Computed values

Q: What does r2SCAN give for monoclinic Co2Cu5 (space group C2/m, No. 12)?
A: The minimum interatomic distance is 2.443 angstrom.

Task: estimate the r2SCAN result for monoclinic Hg2ZnSeTe2 (space group Cm, No. 8).
Answer: minimum interatomic distance 2.441 angstrom

Q: What does r2SCAN give for monoclinic HfVO4 (space group P2_1/c, No. 14)?
A: The minimum interatomic distance is 1.792 angstrom.

Q: What does r2SCAN give for monoclinic LaHfNbN3 (space group P2_1/m, No. 11)?
A: The minimum interatomic distance is 2.148 angstrom.

Q: What does PBEsol give for monoclinic thallium(I) hexafluoroantimonate (TlSbF6) (space group C2/m, No. 12)?
A: The minimum interatomic distance is 1.906 angstrom.

Q: What does r2SCAN give for monoclinic La3Rh2In3 (space group C2/m, No. 12)?
A: The minimum interatomic distance is 2.653 angstrom.

Q: What does PBEsol give for monoclinic Ba2PdGa2 (space group C2/m, No. 12)?
A: The minimum interatomic distance is 2.554 angstrom.

Q: What does HSE06 give for monoclinic CsAsH2 (space group Cm, No. 8)?
A: The minimum interatomic distance is 1.528 angstrom.